Simulation summary

With WC, we obtain for SiC [P63/mmc] (remark: doubtful: it includes the strain energy of another functional's geometry) an energy relative to the P63mc structure of 738.7 meV/atom.